- cubic AlCs₃F₆ (No. 225): DFT-r2SCAN calculated band-gap energy 7.39 eV
- cubic RuTa₂W (No. 225): PBEsol, harmonic lowest Γ-point optical phonon frequency (PBEsol, negative if imaginary) 165 1/cm, GGA-PBEsol frequency of the top Gamma-point phonon excluding the LO shift 209 1/cm, PBEsol frequency of the softest cell-doubling mode (negative values denote imaginary modes) 107 1/cm, most negative imaginary-mode wavenumber calculated with the PBEsol functional (0 if none) 0 1/cm, maximum phonon frequency (PBEsol) 220 1/cm, ⟨ω_ph⟩ from PBEsol 162 1/cm
- monoclinic Bi₂NaS₄Tl (No. 12): r2SCAN+rVV10 average volume per atom 25.2 Å³ per atom
- orthorhombic ISbTe (No. 62): r2SCAN+rVV10 calculated Kane parameter E_p for the transition across the lowest direct bandgap 0.46 eV
- hexagonal Al₂MgP₂ (No. 194): DFT-r2SCAN formation energy -0.57 eV/atom
- YAu2Si2 (I4/mmm), wavelength: 633, thickness: 10: DFT-PBE minimum principal-axis plasma energy ħω_p,min 4.90 eV, optical reflectance for 633 nm light 51 %, plasmonic quality factor −ε_1/ε_2 at 633 nm 0.00, L* value 78, CIELAB a* 0.00, CIELAB b* -1
- AsSeI (P21/c): r2SCAN+rVV10 DOS effective mass of electrons m_de 0.896 m_e, minimum directional electron effective mass 0.36 m_e, maximum directional electron effective mass 1.334 m_e, splitting between the lowest and next conduction bands at the conduction band minimum 0.01 eV, hole density-of-states effective mass 3.419 m_e, smallest principal effective mass of holes 1.493 m_e
- Zr3NbN4 (Pm-3m): PBEsol with the coupling to phonons electronic heat capacity coefficient γ_el 15.83 mJ/(mol K²)
- orthorhombic AsBr₄K (No. 52): r2SCAN+rVV10 net magnetization 0.00 μB per atom
- trigonal As₂Cu₂LiPm (No. 164): DFT-r2SCAN (remark: 4f levels left out) two-signed thermopower at 300 K 0 μV/K, complexity factor N_v*K* at an electron doping level of 10²⁰ cm⁻³ and T = 300 K 3.4, Fermi surface complexity factor at 300 K for a hole concentration of 10²⁰ cm⁻³ 2.6, Seebeck coefficient at zero doping and T = 300 K supported by both carrier scattering models -5 μV/K
- hexagonal Pd₃PoSn (No. 187): DFT-r2SCAN net magnetization 0.00 μB per atom
- hexagonal BeNNa (No. 187), carriers: holes: PBEsol, with HSE06's band energies μ_h (best axis, full matrix elements) 26 cm² V⁻¹ s⁻¹, μ_h ⊥ c (tetragonal, trigonal or hexagonal) 26 cm² V⁻¹ s⁻¹, μ_h along c (tetragonal, trigonal or hexagonal) 1 cm² V⁻¹ s⁻¹, μ(m*_DOS/m_0)^(3/2) for holes 120 cm² V⁻¹ s⁻¹, hole momentum relaxation time 11 fs, p-type Seebeck coefficient magnitude predicted by that model for 10¹⁸ carriers/cm³ 620 μV/K
- monoclinic HgNbO₃ (No. 12): DFT-HSE06 net magnetization 0.00 μB per atom
- KAs8 (P-3m1): DFT-r2SCAN formation energy -0.06 eV/atom
- orthorhombic ClNb₃O₇ (No. 62): DFT-r2SCAN formation energy -2.76 eV/atom
- CdHfF6 (R-3): DFT-r2SCAN clamped-ion dielectric permittivity ε(∞) 2.10, lowest zone-center optical phonon frequency 57 1/cm, highest zone-centre vibrational frequency including the LO shift 651 1/cm
- rhombohedral HgLi₄P₂ (No. 160): DFT-r2SCAN net magnetization 0.00 μB per atom
- monoclinic Ca₂GeO₆Ti (No. 14): DFT-r2SCAN calculated band-gap energy 3.38 eV
- hexagonal Pt₂SbTl (No. 187): DFT-r2SCAN e-ph-limited resistivity at 300 K, minimised over current direction 9.14 micro-ohm cm, resistivity anisotropy ρ_max/ρ_min 2.93, Ziman resistivity ρ_e-ph at T = 77 K (r²SCAN) 2.49 micro-ohm cm, phonon-limited (1/ρ)(dρ/dT) at T = 300 K from r2SCAN 0.343 % per K, electron transport lifetime τ_tr at 300 K (Drude model, r2SCAN) 9.2 fs, unscreened plasma frequency ω_p from the r²SCAN functional 6.73 eV
- trigonal LiN₃Zn₄ (No. 156), pair: Li Zn: a learned potential, in random cells that it relaxed and DFT didn't E_ord (MLIP) 29 meV/atom
- tetragonal AsSbTh (No. 139): DFT-PBEsol electron-phonon-coupling-weighted log-average phonon energy 12.8 meV, λ × mean-squared phonon energy 50 meV²
- tetragonal HHf (No. 131): DFT-r2SCAN electrical resistivity of a square nanowire 8 nm wide at 300 K (r2SCAN) 19.1 micro-ohm cm
- ThTi2O6 (C2/m), start: r²SCAN: GW (G0W0 from r2SCAN) calculated band-gap energy 4.94 eV
- tetragonal AgInSiTe₄ (No. 82): at 0 K, r2SCAN+rVV10 largest linear electro-optic coefficient at constant strain 7.41 pm/V, largest n³r at constant strain 221.3 pm/V, maximum clamped electro-optic figure of merit n³r/ε (ε along the field) 18.72 pm/V
- ZnPt3O6 (Cmmm): DFT-r2SCAN density 11.06 g cm⁻³, E_hull (compound itself excluded from the hull) -33 meV/atom, cohesive energy of the solid 4.41 eV/atom
- orthorhombic C₂CoLa (No. 38): DFT-PBEsol 300 K nanowire resistivity for a square cross section 8 nm on a side 85.0 micro-ohm cm
- AcGaO (I41/amd): r2SCAN+rVV10 density 7.44 g cm⁻³, E_hull (compound itself excluded from the hull) 76 meV/atom, cohesive energy of the solid 5.49 eV/atom, density of states at the Fermi level 0.24 per eV per atom
- monoclinic Ag₃RbTe₂ (No. 12): r2SCAN+rVV10 density 6.55 g cm⁻³, E_hull (compound itself excluded from the hull) -19 meV/atom, cohesive energy of the solid 3.01 eV/atom
- Mg3N2 (P-3m1): DD-r2SCANH calculated band-gap energy 3.50 eV [expt.: Mg3N2 (anti-bixbyite, Ia-3): band gap = 2.8 eV]
- rhombohedral CaIn₂Se₄ (No. 166): r2SCAN+rVV10 average volume per atom 25.7 Å³ per atom
- Nb4O9I2 (Imm2): r2SCAN+rVV10 net magnetization 0.00 μB per atom
- orthorhombic Ca₂MgN₃Ni₃ (No. 38): a learned potential, quasi-harmonic to first order, on a structure that the potential relaxed and DFT didn't thermal expansion coefficient along the c axis at 300 K from a machine-learned potential 12.8 ×10⁻⁶ K⁻¹